DFT results

* BaLaAuS₂Se [Cmcm, orthorhombic]: DFT-HSE06 formation enthalpy -1.79 eV/atom